Simulation summary

Formula & Symmetry & Method & Electron effective mass [m0] \\
\hline
LuCoH6 & #166 & PBEsol & 0.65 \\
AlGeSe & #166 & HLE16 & 0.17 \\